Calculations on a sheet of Bi2Te3-type In2Te3 (R-3m) (2 layers) with PBE+D3(BJ) yield a cleavage energy E_cl of 0.5 J/m².

With r2SCAN meta-GGA, we obtain for the (001) face of face-centered cubic platinum (3.9 Å thick film) an avg. NN distance r_NN of 2.718 angstrom, a film thickness (nucleus to nucleus) of 1.873 angstrom and a closest atom–atom distance of 2.718 angstrom.

Calculations on the (101) face of PdNi2 (I4/mmm) (7.7 Å thick film) with DFT-LDA (remark: doubtful: it includes the strain energy of another functional's geometry) yield a surface energy γ of 2.7 J/m².

With GGA-PBEsol, we obtain for a neutral Zr vacancy in ordered Hf0.5Zr0.5N (P-6m2) (relative to the pure elements, supercell of 36 atoms) an energy of formation of 4.3 eV.

Calculations on a N atom occupying an O lattice site (site 1 of 3) in B-tantalum pentoxide (dopant: N, 5%) with r2SCAN meta-GGA yield a total spin moment m_s of the cell of 1 μ_B.

Calculations on In2GaAl3P3As3 (Cm) with GGA-PBEsol yield a compression modulus of 72 GPa.

Calculations on ordered Ba0.5Sr0.5Zr0.5Ti0.5O3 (F-43m) with WC (remark: doubtful: the cell and its end members may not have kept one structure) yield an energy relative to the composition-weighted average of Ba2ZrTiO6 and Sr2ZrTiO6 in their Fm-3m forms of 4.340 meV/atom.

Calculations on Sn3ZnO4 (Pmm2) with MACE-MPA-0+D3(BJ) (machine-learned potential) (remark: without LO-TO splitting) yield a maximum zone-center phonon frequency (no LO-TO splitting) of 530 cm^-1.